Calculated properties

Task: estimate the GGA-PBEsol result for YScSi<sub>2</sub>O<sub>7</sub> (C2).
Answer: ⟨d⟩ from the Y site to its 6 NNs 2.267 Å